Formula	Symmetry	System	Functional	Surface energy γ [J m-2]
L21 Ir$_2$MnGa (100) surface	-	half a plane of MnGa termination above 2 Ir	r2SCAN	2.44
Cs2CrO4	Pnma	(101) surface, ending in 2 O over Cs	r2SCAN	0.26
Ba$_2$GeTe$_2$S$_2$ (10$\bar{1}$) surface	P2$_1$/m	Ba termination above Te and 2 S	r2SCAN+rVV10	0.33
calcite-type ScBO3	R-3c	(10-17) surface, ending in half a plane of ScO2 over BO	r2SCAN	1.22
AlCr$_2$Se$_4$ (111) surface	Fd$\bar{3}$m	half a plane of Cr termination above Al	r2SCAN	0.57
La$_2$InSi$_2$ (010) surface	Pbam	La termination above Si	r2SCAN	1.01
BaMn$_3$O$_6$ (010) surface	C2/m	BaMn$_3$O$_6$ termination above BaMn$_3$O$_6$	r2SCAN	0.66
Ga$_2$SeS$_2$ (110) surface	I4$_1$md	Ga termination above half a plane of S and Se	r2SCAN+rVV10	0.62
Pb2Ti3O8	C2/m	(100) surface, ending in Pb over O	r2SCAN+rVV10	0.29
Ca5Ga2Sb6	Pbam	(110) surface, ending in Ga over Sb	r2SCAN+rVV10	0.69
Y2BiO5	P21/c	(21-1) surface, ending in half a plane of Y over 2 O (out of YO2), Bi (out of YBi), 2 O (out of YO2), O, Bi, Y (out of YO2), 2 O, Y (out of YBi), Y (out of YO2), 2 O, O, half a plane of Y and O	r2SCAN	1.09
Sr$_2$ZnO$_3$ (100) surface	Pnma	Sr termination above O	r2SCAN	1.26
La6PtAg5	Cmmm	(010) surface, ending in Ag over Ag and 2 La	r2SCAN	0.77
SrNi2(PO4)2	P-1	(01-1) surface, ending in O over O and O	r2SCAN+U	0.57
Hg(OH)F (100) surface	P2$_1$2$_1$2$_1$	half a plane of Hg termination above H	r2SCAN	0.48
GaAl$_7$O$_{12}$ (0001) surface	R$\bar{3}$	GaAl$_3$ termination above 12 O	r2SCAN	1.70